Computed values

* o-hafnium(IV) oxide [Pca21], zirconium-for-hafnium substitution complexed with a carbon-for-oxygen substitution, charge -1, spin 1/2, on the O site with 4 Hf at a mean 2.18 Å, about C1 symmetry, nucleus: Hf with 7 O at 2.04 to 2.25 Å, 4.22 Å from the atom with the most spin: DD-PBE0 on HSE06 geometries (remark: this charge is never the stable one; the electron may be partly the host's own; the isotropic part lacks core polarization) isotropic ¹⁷⁷Hf hyperfine coupling a 9.91 MHz, axial ¹⁷⁷Hf hyperfine coupling b (A∥ = a + 2b) 0.60 MHz